1. HfTiSb in P4/nmm, no. 129, tin incorporated on the antimony sublattice, 1 out of 8: r2SCAN meta-GGA unit cell dimension a 3.916 Å, unit-cell edge length c 7.867 Å, average of the 9 shortest interatomic distances from the doping site 2.870 Å, ΔV/V (per-atom volumes) 0.183 %
2. antifluorite Mg2Ge in Fm-3m, Ga substituting for Mg, 1 in 32: DSH max. atomic spin moment m_s 0.034 μB
3. (110) Au₂CuSn₄ surface in C2/m, no. 12, 11.6-Å-thick slab: HSE06 hybrid DFT work function 4.25 eV
4. LaInOSe₂ in Aem2, no. 39, lutetium incorporated on the lanthanum sublattice, 1 out of 8: MS0 (remark: doubtful: it includes the strain energy of another functional's geometry) ΔE_sub 0.89 eV
5. (112̄0) Au₂Zn₃ surface in P3̄m1, no. 164, 8.6-Å-thick slab: PET-MAD-S 1.6 (machine-learned potential) surface energy per unit area 0.89 J/m2
6. ordered SrTa₀.₅Nb₀.₅O₃ in P4/mmm, no. 123: r2SCAN+rVV10 average DOS within approximately ±0.4 eV of the Fermi level 0.225 states/eV per atom
7. UNi₂ in P6₃/mmc, no. 194, lanthanum incorporated on the uranium sublattice, 1 out of 12: MACE-MPA-0 (machine-learned potential) ΔE_sub 0.19 eV
8. (112̄0) La₂ZnCrO₆ surface in R3̄, no. 148, 11.1-Å-thick slab: HSE06 hybrid DFT (remark: doubtful: it includes the strain energy of another functional's geometry) surface energy per unit area 0.90 J/m2
9. YAu3Ga2 in C2/m: PET-MAD-S 1.6 (machine-learned potential) formation energy from the elements -0.57 eV atom⁻¹
10. (110) chalcopyrite CuBSe₂ surface in I4̄2d, no. 122, 9.3-Å-thick slab: r2SCAN meta-GGA surface energy per unit area 0.29 J/m2
11. CaPtAl₂, film with its surfaces parallel to the (112̄0) planes, ~9 Å thick, indexed on the ordered crystal's axes: DFT (PBEsol) work function 3.88 eV
12. (100) La₄In₂O surface in I4/mmm, no. 139, 4.9-Å-thick slab: DFT (PBEsol) average DOS within approximately ±0.2 eV of the Fermi level 0.795 states/eV per atom